Simulation summary

[Meep, on r²SCAN+rVV10 with the gap of HSE06] zirconium nickel antimonide (Zr3Ni3Sb4) (I-43d, no. 220): wire-grid extinction ratio at 193 nm = 22.0 dB, wire-grid transmittance at 193 nm = 32 %
[Meep, on r²SCAN+U with the gap of HSE06] copper chromium oxide (Cu5Cr2O10) (P-1, no. 2): wire-grid extinction ratio at 193 nm = 33.3 dB, wire-grid transmittance at 193 nm = 30 %